DFT results

isolated neutral Tc–Ag atom pair, zero of energy at infinitely separated atoms, lowest electronic state obtained by scalar-relativistic PBE0 (remark: not checked against measurements) => interaction energy (0.35 Å apart) 8091.0 eV, interaction energy (0.4 Å apart) 5550.1 eV, interaction energy (0.45 Å apart) 3945.2 eV, interaction energy (0.5 Å apart) 2903.6 eV, interaction energy (0.6 Å apart) 1661.8 eV, interaction energy (0.7 Å apart) 970.0 eV
gas-phase reaction Ir(MeCp)(chd) → Ir(chd) + MeCp, chd: 1,3-cyclohexadiene by PBE0-D3(BJ) => shortest Ir-C distance to the leaving ligand in the reactant 2.173 Å, longest Ir-C distance to the leaving ligand in the reactant 2.252 Å, total Wiberg-Mayer bond order to the leaving ligand 1.39, Bader charge on the leaving ligand in the reactant -0.23 e, electronic dissociation energy to unrelaxed fragments 576 kJ/mol
bare (100) face of TiN, tricarbonyl(trimethylenemethane)ruthenium adsorbed on a full inhibitor layer of 3-hexyne (bound by hexyne → C6H9* + ½ H2; 2.8 per nm²), less one molecule per cell,, 1.78 nm² supercell by transition-state theory on rev-vdW-DF2//r2SCAN+rVV10 (remark: not checked against measurements; its electronic state is in doubt; with estimated vibrations) => Arrhenius activation energy of molecular desorption (250 °C) 0.69 eV, log10 of the rate constant of molecular desorption in s⁻¹ (150 °C) 11.4, log10 of the rate constant of molecular desorption in s⁻¹ (250 °C) 13.0
(111) surface of silicon with every outermost atom terminated by a single hydrogen atom, etch step (*Si)3Si• + CF3I(g) → (*Si)3SiI + CF3(g) (the dangling bond taking I from CF3I), 1.15 nm² surface cell by r2SCAN+rVV10 (remark: not checked against measurements) => adsorption energy before reaction (negative if bound) -0.31 eV, reaction energy (from the separated reactants to the separated products) -0.73 eV, reaction energy (from the separated reactants to the adsorbed products, before desorption) -0.88 eV, desorption energy of the gaseous product 0.14 eV
amorphous HfO2 surface at a coverage of 6.7 OH per nm², C atom (bonded to 3 H and Si; one of 3 alike) of intact adsorbed SiMe3(OEt), surface concentration Γ = 0.84 nm⁻² by r2SCAN ΔSCF on r2SCAN+rVV10 geometries (remark: not checked against measurements; one small patch, and a learned potential made the glass) => core-level C 1s binding-energy shift (relative to C bonded to 3 H and Si in gaseous SiMe3(OEt)) -0.98 eV, initial-state part of the C 1s shift (relative to C bonded to 3 H and Si in gaseous SiMe3(OEt)) 0.20 eV, final-state (screening) part of the C 1s shift (relative to C bonded to 3 H and Si in gaseous SiMe3(OEt)) -1.18 eV
single Ti adatom on monolayer h-BN, no chemical reaction with the support by HSE06+D3(BJ)//r2SCAN+rVV10 (remark: the same calculation in r2SCAN+rVV10 missed its lab check) => binding energy against the free atom (positive if bound) 0.67 eV
MoO2Br2 on NH-precovered Mo(110) (10.7 NH/nm²), surface cell area 1.12 nm² by RPBE//rev-vdW-DF2 (remark: the same calculation in rev-vdW-DF2 missed its lab check on clean surfaces; the layer rearranges into a higher form than its reference, and a lower one may exist; it may split as it lands) => change in adsorption energy from the clean surface (positive if weaker) 2.21 eV
gaseous As(OMe)3, name: trimethoxyarsine by r2SCAN-D4//ωB97X-D3(BJ) (remark: not checked against measurements; the ion is at best metastable) => adiabatic electron affinity -0.11 eV, anion vertical detachment energy 1.72 eV
interstitial H in amorphous In2O3, mean over sites by HISS + transition-state theory with r2SCAN prefactors (remark: a learned potential made the glass; not checked against measurements) => log10 of the lowest-barrier hop's rate per second (charge +1, the proton moves to another O, at 100 °C) 5.6, log10 of the lowest-barrier hop's rate per second (charge +1, the proton moves to another O, at 250 °C) 7.7, log10 of the lowest-barrier hop's rate per second (charge +1, the proton moves to another O, at 400 °C) 8.8
isolated neutral Cr–Rh atom pair, energetically lowest electronic state obtained by scalar-relativistic r2SCAN => highest occupied orbital energy (2 Å apart) -4.19 eV
Cu_3 on low-temperature (α) cristobalite SiO2(101), 4.9 Cl·nm⁻², lowest-energy geometry found, no chemical reaction with the support by rev-vdW-DF2 (remark: the same calculation in r2SCAN+rVV10 missed its lab check) => binding energy per atom against isolated adatoms (positive if bound) 1.31 eV, energy to detach one atom as an isolated adatom 1.39 eV, energy per atom relative to the bulk metal 2.11 eV, binding energy per atom against free atoms (positive if bound) 1.49 eV
a-InGaZnO4, one H2O molecule by transition-state theory on rev-vdW-DF2 on r2SCAN+rVV10 geometries (remark: not checked against measurements; a learned potential made the glass; for the intact gas, which may also react with the glass; may be too low, as a cell with no path isn't counted; uncertain by an order of magnitude or more; a real film may be far more permeable; in some cells the gas reacts beyond the saddle) => log10 of the permeability in mol/(m s Pa) (dilute gas, 25 °C, median from one cell) -63.3, log10 of the permeability in mol/(m s Pa) (dilute gas, 200 °C, median from one cell) -45.9, log10 of the permeability in mol/(m s Pa) (dilute gas, 400 °C, median from one cell) -37.1
AlN(10-10), with one NH2 on each top Al and one H on each top N, reaction N-H* + ZrCp(NMe2)3 → N-Zr(C5H5)(NMe2)2* + HNMe2 (first ligand exchange), 0.93 nm² cell by rev-vdW-DF2//r2SCAN+rVV10 (remark: r2SCAN+rVV10 missed its lab check on barriers; includes a rearrangement after desorption) => overall barrier (largest rise from any state to a later one, desorption included) 1.05 eV
clean InAs(001)-β2(2×4), reaction 2 As (top layer) → As2(g) + a dimer vacancy (desorption of a group V dimer) at the two atoms of one dimer (bare As and bare As), the dimer is a top one, 2.96 nm² cell by HSE06-D3(BJ)//r2SCAN+rVV10 (remark: not checked against measurements; for the first to leave a perfect terrace) => reaction energy (to the separated products) 3.29 eV
amorphous phase of In-Ga-Zn-O with 3:1:1 cation stoichiometry, Ga atom (bonded to 5 O; 3.71 Å from the defect) at an O vacancy (charge +2; the missing O was bonded to 3 In; nearest metals In at 2.2 Å, In at 2.2 Å, In at 2.7 Å, In at 3.4 Å and In at 3.6 Å) by r2SCAN (remark: such values missed their lab check; a learned potential made the glass; includes a lasting rearrangement of the glass) => quadrupole coupling C_Q of ⁷¹Ga -17.6 MHz, field-gradient asymmetry η 0.82
CoSi2 (Fm-3m), free-standing 1.12 nm thick (111) film, 11 atomic layers, both faces Si-terminated and cut 1.53 Å above the next Si layer, 300 K, current along [1-21] by PBEsol on rescaled r2SCAN geometries (remark: not checked against measurements) => ballistic conductance per width 10.9 G₀/nm, ballistic conductance per cross-sectional area 0.753 ×10¹⁵ S/m², ratio to the bulk's ballistic conductance per area 0.919, ratio to the bulk's conductivity (at the same constant relaxation time) 0.621
the aqueous cleavage of the Si-N bond of Si(NHSiH3)2(NH2)-NHSiH3 (a cluster model of silicon nitride) by water, 3 further explicit waters, in pure water, associative path by ωB97M-V/SMD//B3LYP-D4 (remark: this method missed its lab check) => electronic energy of the product complex relative to the separated reactants -93.9 kJ/mol
anti-aligned van der Waals bilayer of SnSe2 with an AbC bottom layer and a CbA top layer, at 2 GPa vertical pressure, sites listed from the bottom up, capitals for anions by optB86b-vdW (remark: not checked against measurements; sensitive to the choice of valence shells) => energy (enthalpy) relative to AbC AcB stacking 245.49 meV per unit cell, interlayer spacing between the facing atomic planes 3.495 Å
V_O in a-In-Ga-Zn-O (In:Ga:Zn = 2:1:1), site-averaged by DD-PBE0 (remark: a learned potential made the glass; not checked against measurements) => lowest single-hop barrier (charge +2, the vacancy moves) 0.64 eV
surface-bound WBr5 on silicon-terminated tetragonal WSi2(112) by RPBE//rev-vdW-DF2 (remark: the same calculation in rev-vdW-DF2 missed its lab check on binding energies) => harmonic free energy of adsorption at 10 Pa (200 °C) -0.28 eV, harmonic free energy of adsorption at 10 Pa (300 °C) 0.01 eV, harmonic free energy of adsorption at 10 Pa (400 °C) 0.30 eV
amorphous indium-gallium oxide (3:1 In:Ga), Ga atom (bonded to 5 O; 2.67 Å from the defect) at interstitial H (charge +1; as a hydroxyl; nearest metals In at 2.4 Å, Ga at 2.7 Å, In at 2.7 Å, In at 2.8 Å and In at 2.9 Å) by LAK on r2SCAN geometries (remark: such values missed their lab check; a learned potential made the glass; the sign means little, as η is near 1) => quadrupole coupling C_Q of ⁷¹Ga -7.9 MHz
1T-HfS2 (monolayer, free-standing), defect: V_Hf by r2SCAN+rVV10 (remark: one charge is never the lowest in HSE06 (negative U); such values missed their lab check) => transition level above valence band (-1/-2) 1.06 eV, transition level below conduction band (-1/-2) 0.56 eV, transition level relative to the vacuum level (-1/-2) -5.65 eV
antipolar orthorhombic (Pbca) Hf0.5Zr0.5O2 with Ga on 6.25% of the cation sites and compensating vacancies on 1.56% of the O sites, clamped to the polar phase's (001) plane at -1% biaxial strain, in its own lowest orientation, one quasi-random Hf15Zr15Ga2O63 cell by LDA (remark: not checked against measurements) => shortest edge of the pseudocubic cell 4.936 Å, middle edge of the pseudocubic cell 5.040 Å, longest edge of the pseudocubic cell 5.133 Å
clean (010)-oriented NiSi surface (Pnma convention, b shorter than a and c), surface Si atom (bonded to 4 Ni and Si, and to N of the adsorbate; level with the adsorbate-free surface's top heavy atom) beside intact adsorbed trisilylamine, surface concentration Γ = 0.89 nm⁻² by r2SCAN on r2SCAN+rVV10 geometries (remark: the thin slab distorts; the surface is metastable, as it has a lower form; partly dissociated, with a bond stretched by over 18%; at best metastable, as a reacted form is lower) => Bader charge of Si (ground state) 0.86 e, Bader charge of Si (with the core hole, counting its charge) 0.06 e
the gas-phase reaction AlH2(OMe) → AlH3 + HCHO by PBE0-D3(BJ) (remark: not checked against measurements) => reaction enthalpy at 298 K 229.4 kJ/mol, reaction entropy at 298 K and 1 bar 131 J/(mol K)
gas-phase reaction Ru(guan)3 → Ru(guan)2 + guan, guan: N,N'-diisopropyl-2-dimethylamidoguanidinato by r2SCAN-D4//PBE0-D3(BJ) (remark: not checked against measurements) => bond dissociation enthalpy at 298 K 248.2 kJ/mol
aqueous [Co(H2PO2)(H2O)5]⁺ ion, octahedral, quartet, ligand bound by 1 O; ligand, in any protonation state: hypophosphite by B3LYP-D4/C-PCM with no outer waters => highest harmonic wavenumber 3829 cm-1
Pd (#225), O hopping between interstitial positions by PBEsol + harmonic transition-state theory on rescaled r2SCAN geometries and vibrations (remark: the same calculation in r2SCAN missed its lab check on diffusivities; run without spin, though r2SCAN would give the crystal moments) => log10 of the diffusivity in m²/s (100 °C) -17.4, log10 of the diffusivity in m²/s (400 °C) -12.5, log10 of the diffusivity in m²/s (800 °C) -10.2, activation energy of diffusion (Arrhenius slope at 400 °C) 0.83 eV, log10 of the diffusion prefactor D0 in m²/s (400 °C) -6.3
loss of C2H4 from TiF4(C2H4) to give TiF4 in the gas phase by ωB97M-V//ωB97X-D3(BJ) (remark: not checked against measurements) => bond dissociation energy at 0 K 0.15 eV
gallium dangling bond back-bonded to three nitrogen atoms near the interface of SiO2 on polar GaN faces, 0.7 Å into the GaN from interface 1, the Ga face, (0001), of GaN against SiO2, total charge 0, reaction: among the atoms of Ga• + HF, a step that breaks N-Ga, Ga-F and O-H and forms Ga-H, Ga-F and Ga-O by HSE06 (remark: one path at one site in one model; not checked against measurements) => reaction energy (final less initial state) 1.37 eV
zinc telluride ZnTe (#216), substitutional Br solute on the Te site at a coherent (111) twin boundary, rotational twin, defect charge q = +1 by r2SCAN => Bader charge of Br (on the site nearest the fault plane) -0.61 e, distance from Br to its nearest atom (on the site nearest the fault plane) 2.804 Å, Bader charge of Br (far from the fault) -0.61 e, distance from Br to its nearest atom (far from the fault) 2.806 Å
gas-phase oxidative addition Ru(PhEt) + HI → RuH(PhEt)I, PhEt: ethylbenzene by PBE0-D3(BJ)//ωB97X-D3(BJ) (ωB97X-V for some structures) (remark: the same calculation in ωB97M-V missed its lab check on activation energies) => activation enthalpy at 298 K (from separated reactants, triplet path) -69.1 kJ/mol